Simulation summary

Formula & Symmetry & Theory & min. optical phonon freq. at Γ (imag. as negative) [cm-1] \\
\hline
In2Ga2Al2AsN5 & C2 & PET-MAD-S 1.6 (machine-learned potential) & 69.61 \\
LaGdO$_{3}$ & P2/c & SevenNet-0 (machine-learned potential) & 49.67 \\